Simulation summary

PBE0-D3(BJ)//ωB97X-D3(BJ) gives the gas-phase dissociative electron attachment e⁻ + InH2(NHtBu) → InH(NHtBu)⁻ + H (remark: not checked against measurements) a thermodynamic threshold energy at 0 K of 1.39 eV. B2GP-PLYP-D3(BJ)//ωB97X-D3(BJ) predicts that NH₂⁻ formation from Mo(NH₂)₄ by gas-phase DEA with loss of neutral Mo(NH₂)₃ (remark: not checked against measurements) has a thermodynamic threshold energy at 0 K of 2.40 eV. r2SCAN-D4//ωB97X-D3(BJ) gives the gas-phase dissociative electron attachment e⁻ + Mo(CO)5(CNMe) → Mo(CO)4(CNMe)⁻ + CO (CNMe: methyl isocyanide) (remark: not checked against measurements) a thermodynamic threshold energy at 0 K of 0.07 eV. B2GP-PLYP-D3(BJ)//ωB97X-D3(BJ) gives the gas-phase dissociative ionization e⁻ + Sn(hmds) → Sn + hmds⁺ (rearranged) + 2 e⁻ (hmds: bis(trimethylsilyl)amido) (remark: not checked against measurements; an atom's spin-orbit lowering may be too small) a thermodynamic threshold energy at 0 K of 8.97 eV. CCSD(T)//ωB97X-D3(BJ) gives the electron-induced heterolysis RhCl(PF₃) → RhCl⁺ + PF₃⁻ in the gas phase (remark: not checked against measurements; a ground state's spin is unsure) a thermodynamic threshold energy at 0 K of 11.30 eV. B2GP-PLYP-D3(BJ)//ωB97X-D3(BJ) predicts that the gas-phase dissociative electron attachment e⁻ + GeEt3Cl → GeEt3⁻ + Cl (remark: not checked against measurements) has a thermodynamic threshold energy at 0 K of 3.26 eV. ωB97M-V//ωB97X-D3(BJ) predicts that the gas-phase DI process e⁻ + W(CO)₄(N₂) → 2e⁻ + W(CO)₄⁺ + N₂ (remark: not checked against measurements; far from the other functionals) has a thermodynamic threshold energy at 0 K of 8.79 eV. B2GP-PLYP-D3(BJ)//ωB97X-D3(BJ) predicts that the gas-phase ion-pair formation e⁻ + tBuCl → tBu⁺ + Cl⁻ + e⁻ (parent molecule: tert-butyl chloride) (remark: not checked against measurements) has a thermodynamic threshold energy at 0 K of 6.71 eV. ωB97M-V//ωB97X-D3(BJ) gives the reaction MoHF₂(g) + e⁻ → MoF₂⁻(g) + H(g) (remark: not checked against measurements; a ground state's spin is unsure) a thermodynamic threshold energy at 0 K of 1.42 eV. r2SCAN-D4//ωB97X-D3(BJ) gives the gas-phase ion-pair formation e⁻ + Co(CO)2(NO)(NCMe) → Co(CO)2(NO)⁻ + MeCN⁺ + e⁻ (NCMe: acetonitrile) (remark: not checked against measurements) a thermodynamic threshold energy at 0 K of 10.80 eV. B2GP-PLYP-D3(BJ)//ωB97X-D3(BJ) gives the gas-phase dissociative ionization e⁻ + RhCp(CO)(py) → RhCp(py)⁺ (rearranged) + CO + 2 e⁻ (py: pyridine) (remark: not checked against measurements) a thermodynamic threshold energy at 0 K of 7.94 eV. B2GP-PLYP-D3(BJ)//ωB97X-D3(BJ) gives the gas-phase dissociative ionization e⁻ + AsMe2(NCO) → AsMe(NCO) + CH3⁺ + 2 e⁻ (remark: not checked against measurements) a thermodynamic threshold energy at 0 K of 12.42 eV. PBE0-D3(BJ)//ωB97X-D3(BJ) predicts that dissociative electron ionisation of an isolated AsO₂I molecule giving neutral AsO₂, I⁺ and 2 outgoing electrons (remark: not checked against measurements) has a thermodynamic threshold energy at 0 K of 11.96 eV. B2GP-PLYP-D3(BJ)//ωB97X-D3(BJ) predicts that the reaction SOF₄(g) + e⁻ → SF₄⁻(g) + O(g) (remark: not checked against measurements) has a thermodynamic threshold energy at 0 K of 1.90 eV. PBE0-D3(BJ)//ωB97X-D3(BJ) gives the reaction LaOF(g) + e⁻ → LaF(g) + O⁻(g) (remark: not checked against measurements) a thermodynamic threshold energy at 0 K of 5.81 eV. B2GP-PLYP-D3(BJ)//ωB97X-D3(BJ) gives the dipolar dissociation (DD) channel e⁻ + TeHF → F⁻ + [TeH]⁺ + e⁻ (gas phase) (remark: not checked against measurements) a thermodynamic threshold energy at 0 K of 8.95 eV. ωB97M-V//ωB97X-D3(BJ) gives the gas-phase dissociative ionization e⁻ + GeMe3(OAc) → GeMe3⁺ + OAc + 2 e⁻ (remark: not checked against measurements) a thermodynamic threshold energy at 0 K of 10.74 eV. B2GP-PLYP-D3(BJ)//ωB97X-D3(BJ) predicts that the gas-phase dissociative ionization e⁻ + ZrMeCl2 → ZrCl2⁺ + CH3 + 2 e⁻ (remark: not checked against measurements) has a thermodynamic threshold energy at 0 K of 10.35 eV. CCSD(T)//ωB97X-D3(BJ) gives the gas-phase ion-pair formation e⁻ + SiCl2(NH2)2 → SiCl2(NH2)⁺ + NH2⁻ + e⁻ (remark: not checked against measurements) a thermodynamic threshold energy at 0 K of 11.03 eV. B2GP-PLYP-D3(BJ)//ωB97X-D3(BJ) gives the gas-phase dissociative ionization e⁻ + MnCp → Mn + Cp⁺ + 2 e⁻ (remark: not checked against measurements) a thermodynamic threshold energy at 0 K of 10.54 eV. r2SCAN-D4//ωB97X-D3(BJ) predicts that the gas-phase dissociative ionization e⁻ + Zr(O)H2 → ZrH2⁺ + O + 2 e⁻ (remark: not checked against measurements) has a thermodynamic threshold energy at 0 K of 15.01 eV. PBE0-D3(BJ)//ωB97X-D3(BJ) gives the dipolar dissociation (DD) channel e⁻ + AsCl₂Br → Cl⁻ + [AsClBr]⁺ + e⁻ (gas phase) (remark: not checked against measurements) a thermodynamic threshold energy at 0 K of 8.14 eV. CCSD(T)//ωB97X-D3(BJ) gives the gas-phase dissociative ionization e⁻ + TiCl2(OH)2 → TiCl(OH)2⁺ + Cl + 2 e⁻ (remark: not checked against measurements; some of this molecule's thresholds have a large triples correction) a thermodynamic threshold energy at 0 K of 12.02 eV. B2GP-PLYP-D3(BJ)//ωB97X-D3(BJ) predicts that dissociative electron ionisation of an isolated BF₃(OH₂) molecule giving neutral BF₂(OH₂), F⁺ and 2 outgoing electrons (remark: not checked against measurements) has a thermodynamic threshold energy at 0 K of 24.70 eV. r2SCAN-D4//ωB97X-D3(BJ) gives the gas-phase dissociative ionization e⁻ + MoCl5(AsH3) → MoCl5⁺ + AsH3 + 2 e⁻ (remark: not checked against measurements) a thermodynamic threshold energy at 0 K of 9.23 eV. r2SCAN-D4//ωB97X-D3(BJ) gives the gas-phase dissociative ionization e⁻ + W(NtBu)2 → W(NtBu)⁺ + NtBu + 2 e⁻ (remark: not checked against measurements) a thermodynamic threshold energy at 0 K of 11.74 eV. PBE0-D3(BJ)//ωB97X-D3(BJ) predicts that the gas-phase dissociative ionization e⁻ + BMe(OtBu) → B(OtBu) + CH3⁺ + 2 e⁻ (remark: not checked against measurements) has a thermodynamic threshold energy at 0 K of 12.55 eV. PBE0-D3(BJ)//ωB97X-D3(BJ) predicts that the gas-phase dissociative ionization e⁻ + Zr(MeCp)2Me(OMe) → Zr(MeCp)2(OMe)⁺ + CH3 + 2 e⁻ (remark: not checked against measurements) has a thermodynamic threshold energy at 0 K of 7.82 eV. CCSD(T)//ωB97X-D3(BJ) predicts that the gas-phase dissociative ionization e⁻ + TaCl(NMe2) → TaCl⁺ + NMe2 + 2 e⁻ (remark: not checked against measurements; a ground state's spin is unsure) has a thermodynamic threshold energy at 0 K of 11.84 eV. PBE0-D3(BJ)//ωB97X-D3(BJ) gives dissociative electron ionisation of an isolated MoCl₆ molecule giving neutral MoCl₅, Cl⁺ and 2 outgoing electrons (remark: not checked against measurements) a thermodynamic threshold energy at 0 K of 14.28 eV. PBE0-D3(BJ)//ωB97X-D3(BJ) predicts that the gas-phase DI process e⁻ + Zr(NCO)₄ → 2e⁻ + Zr(NCO)₃⁺ + NCO (remark: not checked against measurements) has a thermodynamic threshold energy at 0 K of 12.32 eV. PBE0-D3(BJ)//ωB97X-D3(BJ) predicts that the gas-phase dissociative ionization e⁻ + Ru(allyl)Br(CO) → Ru(allyl)Br + CO⁺ + 2 e⁻ (remark: not checked against measurements) has a thermodynamic threshold energy at 0 K of 16.09 eV.